Computed values

| Crystal | Space group | Case | Functional | Mean fractional linewidth ⟨Γ/ω⟩ at T = 300 K from the phonon BTE (r2SCAN+U, one element assigned a different mass) [%] | Relative coherence contribution to the lattice thermal conductivity at 300 K (BTE, r2SCAN+U, mass of one element modified) [%] | Relative contribution of four-phonon processes to the scattering of heat-carrying modes at 300 K, from the r²SCAN+U Boltzmann transport equation with the atomic mass of one element modified [%] | Mean free path above which phonons carry half of the heat at 300 K (Boltzmann transport equation, r²SCAN+U, altered mass for one element) [nm] |
|---|---|---|---|---|---|---|---|
| orthorhombic CrSbO4 | Cmmm | temperature: 300, mass of: Sb, mass: 52.0 | Boltzmann equation in r2SCAN+U, with Sb's mass set to 52 | 0.55 | 0.32 | 4.5 | 72.8 |
| trigonal Mg2VO3 | P-3m1 | temperature: 300, mass of: V, mass: 24.3 | Boltzmann equation in r2SCAN+U, with V's mass set to 24.3 | 0.50 | 0.79 | 9.6 | 31.1 |
| MgFeCrO4 | P4122 | temperature: 300, mass of: Mg, mass: 52.0 | Boltzmann equation in r2SCAN+U, with Mg's mass set to 52 | 0.74 | 1.60 | 2.3 | 201.6 |
| orthorhombic RaCu2O3 | Cmmm | temperature: 300, mass of: Ra, mass: 87.6 | Boltzmann equation in r2SCAN+U, with Ra's mass set to 87.6 | 2.45 | 3.71 | 8.2 | 17.7 |
| Ni2GeO4 | Fd-3m | temperature: 300, mass of: Ge, mass: 28.1 | Boltzmann equation in r2SCAN+U, with Ge's mass set to 28.1 | 0.90 | 1.00 | 3.0 | 189.7 |
| orthorhombic BaCr2O4 | Pmmn | temperature: 300, mass of: Ba, mass: 40.0 | Boltzmann equation in r2SCAN+U, with Ba's mass set to 40 | 0.79 | 2.87 | 2.9 | 61.1 |
| trirutile Cr2TeO6 | - | temperature: 300, mass of: Te, mass: 52.0 | Boltzmann equation in r2SCAN+U, with Te's mass set to 52 | 0.50 | 1.00 | 4.0 | 89.9 |
| trigonal ErCrTeO6 | P-31c | temperature: 300, mass of: Er, mass: 88.9 | Boltzmann equation in r2SCAN+U, with Er's mass set to 88.9 | 0.83 | 2.65 | 2.5 | 56.5 |
| tetragonal Mn2TiO4 | P4_322 | temperature: 300, grain: 50, mass of: Mn, mass: 24.0 | Boltzmann equation in r2SCAN+U, with Mn's mass set to 24 | 2.74 | 10.66 | 5.2 | 82.5 |
| MnAl2O4 spinel | Fd-3m | temperature: 300, mass of: Mn, mass: 24.3 | Boltzmann equation in r2SCAN+U, with Mn's mass set to 24.3 | 1.10 | 4.00 | 3.0 | 51.6 |
| monoclinic Ag2CuFeO4 | P2/m | temperature: 300, mass of: Fe, mass: 127.0 | Boltzmann equation in r2SCAN+U, with Fe's mass set to 127 | 1.23 | 1.09 | 17.9 | 73.2 |
| orthorhombic BaHo2NiO5 | Immm | temperature: 300, mass of: Ba, mass: 28.0 | Boltzmann equation in r2SCAN+U, with Ba's mass set to 28 | 4.63 | 12.66 | 10.2 | 15.3 |